Computed values

With r²SCAN+rVV10, we obtain for CuCr2Te4 (space group Fd-3m) (remark: without LO-TO splitting) a maximum zone-center phonon frequency (no LO-TO splitting) of 247 cm⁻¹.
With r2SCAN, we obtain for Fe$_2$CuGe$_2$ (space group No. 51) (remark: without LO-TO splitting) a maximum zone-center phonon frequency (no LO-TO splitting) of 345 cm⁻¹.
With r2SCAN, we obtain for PZT 25/75 (Pb$_4$ZrTi$_3$O$_{12}$) (space group No. 107) (remark: without LO-TO splitting) a maximum zone-center phonon frequency (no LO-TO splitting) of 830 cm⁻¹.
Calculations on Sr$_5$FeTi$_4$O$_{15}$ (space group No. 12) with r²SCAN+U (remark: has imaginary modes; without LO-TO splitting) yield a maximum zone-center phonon frequency (no LO-TO splitting) of 823 cm⁻¹.